Computed values

Task: estimate the r2SCAN+rVV10 result for Sn<sub>5</sub>NiY<sub>3</sub> (P-62m).
Answer: ΔH<sub>f</sub> -0.62 eV atom⁻¹